{"formula": "helvine (Be₃Mn₄Si₃O₁₂S)", "case": "T = 600 K", "xc": "r2SCAN+U", "cubic anharmonic force as a percentage of the harmonic force at classical thermal displacements": 21, "percentage of the inverse lifetime of heat-carrying phonons due to four-phonon collisions": 9, "tunnelling contribution as a percentage of thermal conductivity": 12}
{"formula": "monoclinic IrSe₂F", "sg": "C2/m", "case": "T = 300 K", "xc": "r²SCAN", "cubic anharmonic force as a percentage of the harmonic force at classical thermal displacements": 15, "percentage of the inverse lifetime of heat-carrying phonons due to four-phonon collisions": 4, "tunnelling contribution as a percentage of thermal conductivity": 0.00}